{"compound": "Hf4Ta2Al3C3", "space_group": "C2/c", "system": "neutral Al-on-Ta antisite, 24-atom cell", "method": "HSE06", "density of states within about 0.4 eV of the Fermi level [states/eV per atom]": 0.278}
{"compound": "WC-type NNb", "space_group": "P-6m2", "system": "Zn_Nb center, 12.5% Zn", "method": "LDA", "density of states within about 0.4 eV of the Fermi level [states/eV per atom]": 0.413}
{"compound": "Cu8La3Zn", "space_group": "P3m1", "method": "r2SCAN+SOC", "density of states within about 0.4 eV of the Fermi level [states/eV per atom]": 0.553}
{"compound": "ordered Ga0.7Al0.3", "space_group": "P-1", "system": "Va_Ga (q = 0) center (site 3 of 4), 30-atom cell", "method": "r2SCAN", "remark": "doubtful", "density of states within about 0.4 eV of the Fermi level [states/eV per atom]": 0.331}